Task: estimate the optB86b-vdW result for zinc blende indium(III) antimonide.
Answer: TO phonon frequency at Γ 170 cm^-1
In experiments on it, the zone-centre TO phonon is 185 cm⁻¹ (cubic).

Q: What does LC-ωPBE give for TlPbI3 (space group Cmcm) (on the r2SCAN+rVV10 structure)?
A: The calculated energy gap is 7.0 eV.
In experiments on it, the band gap is 2.3 eV (indirect).

Task: estimate the B3LYP result for orthorhombic lanthanum indate.
Answer: calculated energy gap 4.4 eV

Task: estimate the G₀W₀@HSE06 result for yttrium gallium garnet (space group Ia3̄d) (geometry optimized with r2SCAN).
Answer: calculated energy gap 6.5 eV
Measurements on it find a band gap of 6.6 eV (garnet, 298 K).